Computed values

amorphous Ga2O3, O atom (bonded to 3 Ga; 3.81 Å from the defect) at an O vacancy (charge +2; the missing O was bonded to 4 Ga; nearest metals Ga at 2.1 Å, Ga at 2.1 Å, Ga at 2.3 Å, Ga at 2.4 Å and Ga at 3.1 Å) | r2SCAN meta-GGA (remark: not checked against measurements; a learned potential made the glass; without the cell's charged background, about 0.2 eV higher per unit of positive charge; with the core hole its sign may differ) | initial-state ΔBE(O 1s) vs. the O mean in the defect-free film: -0.10 eV | initial-state O 1s core-level binding energy shift relative to the same atom in the defect-free structure: 0.52 eV
Ge–N bond breaking by OH⁻(aq) in the GeF3-NHGe(OH)3 cluster model of an oxidized Ge nitride surface, explicit solvation by 3 further H2O, 1 mol dm⁻³ etchant, by an associative mechanism | ωB97M-V/SMD//B3LYP-D4 (remark: this method missed its lab check) | ΔG(separated reactants → reactant complex) at 25 °C: -7.2 kJ/mol | ΔG of the first intermediate (adduct) vs. separated reactants at 25 °C: -38.6 kJ/mol | relative Gibbs energy of the adduct INT2 (25 °C, separated reactants as zero): -109.1 kJ/mol | relative free energy ΔG of the adduct INT3 at 25 °C with the separated reactants as reference: -84.7 kJ/mol | ΔG(isolated reactants → TS4 with 2 H transfers) at 25 °C: -64.6 kJ/mol | Gibbs free energy change from the separated reactants to the fourth intermediate (an adduct) at 25 °C: -128.2 kJ/mol
non-crystalline Ga-Zn oxide of metal composition Ga:Zn = 1:5, 10 non-hydroxyl O atoms (those within 4 Å of the defect) at interstitial H (charge +1; as a hydroxyl; nearest metals Zn at 2.4 Å, Zn at 2.4 Å, Zn at 2.5 Å, Zn at 2.5 Å and Zn at 2.7 Å) | r2SCAN meta-GGA (remark: not checked against measurements; a learned potential made the glass; without the cell's charged background, about 0.2 eV higher per unit of positive charge) | initial-state ⟨EB(defect) − EB(no defect)⟩ for the O 1s level of the same atoms: 0.08 eV
reaction Ru(hfac)2(CO)2(g) + 3 O2(g) + 10/3 NH3(g) → Ru(s) + 12 CO(g) + 5/3 N2(g) + 12 HF(g), hfac: hexafluoroacetylacetonate | r2SCAN+rVV10//rev-vdW-DF2 (remark: this method missed its lab check, putting depositions too far uphill) | electronic energy of reaction: 0.23 eV | Gibbs free energy change at 200 °C for gaseous reactants and products each at 1 bar: -14.79 eV | Gibbs free energy change at 300 °C for gaseous reactants and products each at 1 bar: -17.63 eV | Gibbs free energy change at 400 °C for gaseous reactants and products each at 1 bar: -20.47 eV
Ge (germanium), C-Bi pair (C_Ge–Bi_Ge), experimental lattice constants, q = -1, C_3v point group | RPBE (remark: the structure may be metastable in r2SCAN; may depend on the cell's size and k-points) | average distance between the defect C atom and 3 neighboring Ge atoms: 2.033 Å
cubic SiC (silicon carbide) in F-43m, cubic, fluorine interstitial at the Si-core 90-degree Shockley partial, Burgers vector 1/6⟨112⟩, line along ⟨110⟩, glide plane (111), core structure: glide set, with the double-period reconstruction, one defect per 12.3 Å of line | HSE06 on r2SCAN geometries (remark: the same calculation in r2SCAN missed its lab check in Si) | Eb to the dislocation (Eb > 0 attractive), EF − E_VBM = 0.64 eV: 4.15 eV | Eb to the dislocation (Eb > 0 attractive), EF − E_VBM = 2.23 eV: 2.34 eV
a single In adatom on Si(100)-(2×1), with one H on each dimer atom | transition-state theory on PBEsol with r2SCAN+rVV10's prefactor (remark: the same calculation in r2SCAN+rVV10 missed its lab check on barriers) | single-path hopping rate in the most favorable direction at 25 °C: 2.6e+07 s⁻¹ | single-path hopping rate in the most favorable direction at 100 °C: 2e+08 s⁻¹ | single-path hopping rate in the most favorable direction at 250 °C: 2.1e+09 s⁻¹ | single-path hopping rate in the most favorable direction at 400 °C: 7.5e+09 s⁻¹
an O vacancy near the interface of amorphous La2O3 on amorphous SiO2, 0.3 Å into the amorphous SiO2 from interface 1, total charge 0, reaction: the O vacancy + H2 → 2 H on its cations | r2SCAN meta-GGA (remark: one path at one site in one model; the H2 is bound to the site; not checked against measurements) | barrier height for the reverse reaction: 0.93 eV